Computed values

orthorhombic AuSr2Si in Amm2, No. 38 / r2SCAN meta-GGA / theoretical band gap with spin-orbit coupling 0.00 eV
monoclinic AlMnTe4 in P2/m, No. 10 / r²SCAN+rVV10 / log moment slope with log volume 0.23 / hydrostatic bulk modulus 33.2 GPa
Li3IBr2 in Imm2 / r²SCAN+rVV10 shifted to the HSE06 gap / onset of direct absorption at 1 per μm 5.62 eV / theoretical onset above band gap 0.31 eV / onset of direct absorption at 10 per μm 6.33 eV / direct absorption at 589 nm 0.00 per μm / efficiency of an ideal solar cell 0.5 μm thick by direct absorption 0.0 %
hexagonal Sc3SbN2 in P63/mmc, No. 194 / r2SCAN meta-GGA / colour CIELAB (L*) 79 / colour CIELAB (a*) 0.00 / colour CIELAB (b*) 25 / colour CIELAB (C*) 25
trigonal MgYCsI6 in P312, No. 149 / r²SCAN+rVV10 / hole mass (in the ab plane) 1.6 m_e
rhombohedral BaSr2P2O8 in R-3m, No. 166 / r²SCAN + spin-orbit coupling / r2SCAN gap with the coupling 6.38 eV
hexagonal InAgSc in P63/mmc, No. 194 / r2SCAN meta-GGA / site moments (Sc) 0.27 μB
CeDyN2 in R-3m / HSE06 hybrid DFT (remark: 4f levels left out) / theoretical band gap 0.0 eV
orthorhombic Ni5Co3 in Cmmm, No. 65 / r2SCAN meta-GGA / shear modulus 77.0 GPa / Young's modulus 207 GPa / Poisson ratio 0.34 / density 9.19 g/cm³ / hydrostatic bulk modulus 218 GPa / universal anisotropy index 7.7
L12 Mn3Ge / r2SCAN meta-GGA / plasma frequency 2.04 eV / rms Fermi velocity 2.09 ×10⁵ m/s / resistivity times mean free path 26.4 ×10⁻¹⁶ Ω m²
Ra2NiPaO6 in Fm-3m / HSE06 hybrid DFT / theoretical gap of one spin 5.02 eV
YSc4Al2 in R-3m / r2SCAN meta-GGA / resistivity times mean free path along worst axis 59.6 ×10⁻¹⁶ Ω m²
rhombohedral Mn9W2Hf in R-3m, No. 166 / r2SCAN meta-GGA / plasma frequency 1.51 eV / rms Fermi velocity 1.13 ×10⁵ m/s / resistivity times mean free path 26.8 ×10⁻¹⁶ Ω m² / lowest plasma frequency 1.02 eV / highest plasma frequency 1.70 eV / resistivity times mean free path along best axis 21.7 ×10⁻¹⁶ Ω m²
monoclinic Al2Ga5 in C2/c, No. 15 / r2SCAN meta-GGA / unscreened plasma energy of free electrons 8.89 eV / least unscreened plasma energy over polarisations 7.90 eV / lowest plasmon 14.09 eV / plasmonic quality −ε1/ε2 at 633 nm 1.1 / sunlight absorbed by an opaque piece 14 % / daylight through a 10 nm film 8 %
monoclinic C11H17NO in C2, No. 5 / r²SCAN+rVV10 / nearest neighbours (H–O) 1.01 Å / nearest neighbours (C–H) 1.08 Å / nearest neighbours (C–C) 1.39 Å / nearest neighbours (C–N) 1.46 Å
monoclinic NpSr2Na2O6 in C2/m, No. 12 / r²SCAN+U / energy above hull 86 meV/atom / density 4.91 g/cm³
rhombohedral CuPd2Co in R-3m, No. 166 / r2SCAN meta-GGA / electrons per atom (filled shells, Co 3d) 7.6 / band centre from the Fermi level (filled shells, Co 3d) -2.82 eV / electrons per atom (filled shells, Pd 4d) 9.3 / band centre from the Fermi level (filled shells, Pd 4d) -3.18 eV / electrons per atom (filled shells, Cu 3d) 9.8 / band centre from the Fermi level (filled shells, Cu 3d) -2.46 eV
tetragonal PdTiMg in P4/nmm, No. 129 / r2SCAN meta-GGA / field gradient Vzz (Mg) -0.05 ×10²¹ V/m² / field gradient's asymmetry (Mg) 0.00 / quadrupole coupling size (Mg) 0.261 MHz / highest NQR line (Mg) 0.078 MHz / field gradient Vzz (Ti) 0.88 ×10²¹ V/m² / field gradient's asymmetry (Ti) 0.00
orthorhombic Bi3CuBa in Pmn21, No. 31 / r²SCAN+rVV10 / electrons per atom (filled shells, Bi 6p) 3.6 / band centre from the Fermi level (filled shells, Bi 6p) -2.59 eV
orthorhombic Al3Ga2La3 in Cmcm, No. 63 / r2SCAN meta-GGA / electrons per atom (filled shells, Ga 4p) 2.3 / band centre from the Fermi level (filled shells, Ga 4p) -2.04 eV / electrons per atom (filled shells, Al 3p) 2.1 / band centre from the Fermi level (filled shells, Al 3p) -1.97 eV
LaPd4As2 in Cmmm / r2SCAN meta-GGA / resistivity times mean free path along worst axis 16.6 ×10⁻¹⁶ Ω m²
Zn2SnSiN4 in I-4 / r2SCAN meta-GGA / shear modulus 92.4 GPa / Young's modulus 237 GPa / Poisson ratio 0.28 / density 5.89 g/cm³ / hydrostatic bulk modulus 180 GPa / universal anisotropy index 0.92
cubic SnTi6Sb in Pm-3, No. 200, Sb-121 Mossbauer data / r2SCAN meta-GGA / isomer shift against InSb (Sb) 2.85 mm/s / quadrupole coupling (Sb) 0.00 mm/s
rhombohedral Ga2KCsI8 in R-3, No. 148 / r²SCAN+rVV10 / nearest neighbours (Ga–I) 2.55 Å / nearest neighbours (K–I) 3.49 Å / nearest neighbours (Cs–I) 4.04 Å